Calculated properties

Interstitial H in Cd2SeS [P3m1] (in the growth that favours it most) was studied in r²SCAN+rVV10 with HSE06 band edges (remark: further charges may be stable), where its ΔHf (EF = E_VBM + Eg/2) equals 1.26 eV.

Within r²SCAN with HSE06 band edges, a fluorine substitutional on oxygen in BaV2TeO8 [P21/c] (site 4e at 0.37 0.54 0.95, in the growth that favours it most) is found to have a ΔHf (EF = E_VBM + Eg/2) of 0.60 eV.

S vacancy in ZnBe2S3 [Fdd2] (site 16b at 0.02 0.42 0.62, in the growth that favours it most) was studied in r²SCAN with HSE06 band edges, where its ΔHf (EF = E_VBM + Eg/2) equals 1.97 eV.

Within r²SCAN with HSE06 band edges, N on O's site in Ag2MgGeO4 [I-4] (in equilibrium with the phases into which the crystal would decompose) is found to have a ΔHf (EF = E_VBM + Eg/2) of 4.78 eV.

Within r²SCAN+rVV10 with HSE06 band edges, a chromium substitutional on magnesium in spinel Er2MgSe4 (in the growth that favours it most) is found to have a ΔHf (EF = E_VBM + Eg/2) of 0.92 eV.

An oxygen substitutional on phosphorus in Cd2SnGeP4 [I-4] (in the growth that favours it most) was studied in r²SCAN with HSE06 band edges (remark: further charges may be stable), where its ΔHf (EF = E_VBM + Eg/2) equals 1.76 eV.

Within r²SCAN with HSE06 band edges, Co on Sn's site in SnS2 [Fd-3m] (in the growth that favours it most) (remark: further charges may be stable) is found to have a ΔHf (EF = E_VBM + Eg/2) of 0.98 eV.

Within r²SCAN with HSE06 band edges, an yttrium vacancy in YZnAsO [P4/nmm] (in the growth that favours it most) is found to have a ΔHf (EF = E_VBM + Eg/2) of 2.24 eV.